Simulation summary

caesium hexafluorotitanate [P$\bar{3}$m1, no. 164], -0.75% equibiaxial strain in (0001); PBEsol; minimum optical phonon frequency ω$_{min}$ at the Γ point (imaginary modes negative): 51.97 1/cm; direction-averaged optical dielectric constant: 2.494; long-wavelength refractive index n$_∞$ averaged over polarisation directions: 1.579; signed birefringence (n$_ε$ − n$_ω$): -0.032
hexagonal cadmium selenide; RPBE+D3; minimum optical phonon frequency ω$_{min}$ at the Γ point (imaginary modes negative): 25.90 1/cm
Ba$_7$CaHf$_8$O$_{24}$ [Pm$\bar{3}$m, no. 221]; SevenNet-l3i5+D3(BJ) (machine-learned potential); minimum optical phonon frequency ω$_{min}$ at the Γ point (imaginary modes negative): -84.01 1/cm
trigonal tellurium [P3$_1$21, no. 152]; PBE+D3; minimum optical phonon frequency ω$_{min}$ at the Γ point (imaginary modes negative): 78.72 1/cm
Cu2CdSiSe4 [I-4]; PET-MAD-S 1.6 (machine-learned potential); minimum optical phonon frequency ω$_{min}$ at the Γ point (imaginary modes negative): 48.01 1/cm
carbon, 2D sheet, in-plane uniaxial ε = +2%, ⊥ shortest lattice translation; AIREBO (force field); minimum optical phonon frequency ω$_{min}$ at the Γ point (imaginary modes negative): 522.1 1/cm
Sr$_2$ScTaO$_6$ [P4/mmm, no. 123]; SevenNet-0 (machine-learned potential); minimum optical phonon frequency ω$_{min}$ at the Γ point (imaginary modes negative): -69.62 1/cm
ScAl4GaN6 [P3m1]; PET-OMAD-S (machine-learned potential); minimum optical phonon frequency ω$_{min}$ at the Γ point (imaginary modes negative): 86.27 1/cm
HgTiPt$_2$ [Fm$\bar{3}$m, no. 225]; PBE; minimum optical phonon frequency ω$_{min}$ at the Γ point (imaginary modes negative): 68.16 1/cm
Li$_2$SnWO$_6$ [P4/m, no. 83]; PET-OMAD-S (machine-learned potential); minimum optical phonon frequency ω$_{min}$ at the Γ point (imaginary modes negative): -198.7 1/cm
half-Heusler ZrCoBi, +0.75% [110] uniaxial strain; PBEsol; minimum optical phonon frequency ω$_{min}$ at the Γ point (imaginary modes negative): 176.6 1/cm; direction-averaged optical dielectric constant: 20.17; long-wavelength refractive index n$_∞$ averaged over polarisation directions: 4.491
Au$_5$Ag$_3$Sn$_8$ [P$\bar{3}$m1, no. 164]; PET-OMat-S (machine-learned potential); minimum optical phonon frequency ω$_{min}$ at the Γ point (imaginary modes negative): 20.24 1/cm
Sr$_2$F$_3$Cl [R3m, no. 160]; SevenNet-0 (machine-learned potential); minimum optical phonon frequency ω$_{min}$ at the Γ point (imaginary modes negative): 69.69 1/cm
InBPAs [P3m1, no. 156]; PBEsol; minimum optical phonon frequency ω$_{min}$ at the Γ point (imaginary modes negative): 61.76 1/cm
CdZnS2 [P-4m2], at 4.5 GPa; PBE; minimum optical phonon frequency ω$_{min}$ at the Γ point (imaginary modes negative): 61.91 1/cm; direction-averaged optical dielectric constant: 6.056; long-wavelength refractive index n$_∞$ averaged over polarisation directions: 2.461
Zr4AlN3 [P63/mmc]; SevenNet-l3i5 (machine-learned potential); minimum optical phonon frequency ω$_{min}$ at the Γ point (imaginary modes negative): 34.64 1/cm